Computed values

With r²SCAN+rVV10, we obtain for Cu₃Al(001) [Pmmn] deposited on NbTe₂(20-1) [C2/m] a work of separation (WoS) of 0.917 J/m2, a shortest nearest-neighbour distance across the interface of 2.52 Å and a work function difference (Cu₃Al minus NbTe₂) of -0.179 eV.
Calculations on Ca₂SiO₄(100) [Pnma] deposited on ZnO(10-10) [P6₃mc] with r²SCAN+rVV10 yield a work of separation (WoS) of 1.80 J/m2, a shortest nearest-neighbour distance across the interface of 2.02 Å and an interface dipole potential step ΔV of -2.33 eV.
Calculations on HfTe₃(001) [P2₁/m] deposited on TaN(100) [Fm-3m] with r²SCAN+rVV10 yield a work of separation (WoS) of 1.20 J/m2, a shortest nearest-neighbour distance across the interface of 2.96 Å and a work function difference (HfTe₃ minus TaN) of 1.94 eV.
With r²SCAN+rVV10, we obtain for VTc(100) [Pm-3m] deposited on AgSbF₆(100) [Ia-3] (remark: this method failed a lab check: work of separation) a work of separation (WoS) of 4.09 J/m2.
With r²SCAN+rVV10, we obtain for Zr(0001) [P6₃/mmc] deposited on Ba₂ZnO₃(010) [C2/c] (remark: this method failed a lab check: work of separation) a work of separation (WoS) of 1.15 J/m2.
With r²SCAN+rVV10, we obtain for ZrO₂(111) [Fm-3m] deposited on MgO₂H₂(0001) [P-3m1] a work of separation (WoS) of 0.412 J/m2, a shortest nearest-neighbour distance across the interface of 1.87 Å and an interface dipole potential step ΔV of 0.623 eV.
Calculations on the Ta(110)/TiAl-terminated antiperovskite-type Ti₃AlN(111) interface with r²SCAN+rVV10 yield an interfacial cleavage energy of 4.86 J/m2, an interfacial work of adhesion (bounded above by 2γ of the metal) of 4.86 J/m2, a wetting angle of 45.6 deg and an interfacial spacing d of 2.29 Å.
Calculations on Pm-3m TlBr(110) on I4/mmm La2O2Te(101) with r²SCAN+rVV10 yield a work of separation (WoS) of 0.751 J/m2, a shortest nearest-neighbour distance across the interface of 2.52 Å and an interface dipole potential step ΔV of 1.82 eV.
With r²SCAN+rVV10, we obtain for PbZrO₃(001) [Pbam] deposited on AlSb(100) [F-43m] a work of separation (WoS) of 1.54 J/m2, a shortest nearest-neighbour distance across the interface of 1.77 Å and an interface dipole potential step ΔV of -2.20 eV.
Calculations on Gd₃BiO₃(100) [C2/m] deposited on IrP₃(110) [Im-3] with r²SCAN+rVV10 yield a work of separation (WoS) of 1.63 J/m2, a shortest nearest-neighbour distance across the interface of 2.00 Å and an interface dipole potential step ΔV of -1.12 eV.
Calculations on MgSe₂(100) [Pa-3] deposited on MgO(100) [Fm-3m] with r²SCAN+rVV10 yield a work of separation (WoS) of 0.398 J/m2, a shortest nearest-neighbour distance across the interface of 2.83 Å and an interface dipole potential step ΔV of 0.110 eV.
With r²SCAN+rVV10, we obtain for Y₃TaO₇(010) [C222₁] deposited on Si(100) [Fd-3m], fit 2 a work of separation (WoS) of 1.20 J/m2, a shortest nearest-neighbour distance across the interface of 1.67 Å and an interface dipole potential step ΔV of -1.34 eV.
Calculations on Sn₂S₃(001) [Pnma] deposited on ZrO₂(001) [P4₂/nmc] with r²SCAN+rVV10 yield a work of separation (WoS) of 0.470 J/m2, a shortest nearest-neighbour distance across the interface of 2.31 Å and an interface dipole potential step ΔV of -0.167 eV.
Calculations on NiB(010) [Cmcm] deposited on Ca₃SnO(110) [Pm-3m] with r²SCAN+rVV10 (remark: this method failed a lab check: work of separation) yield a work of separation (WoS) of 1.27 J/m2.
Calculations on TiTc(100) [Pm-3m] deposited on Cr₃C₂(001) [Pnma] with r²SCAN+rVV10 yield a work of separation (WoS) of 5.05 J/m2, a shortest nearest-neighbour distance across the interface of 2.17 Å and a work function difference (TiTc minus Cr₃C₂) of -0.575 eV.
Calculations on Ba₂SnO₄(001) [I4/mmm] deposited on CaHI(001) [P4/nmm], fit 2 with r²SCAN+rVV10 yield a work of separation (WoS) of 0.256 J/m2, a shortest nearest-neighbour distance across the interface of 3.57 Å and an interface dipole potential step ΔV of -0.307 eV.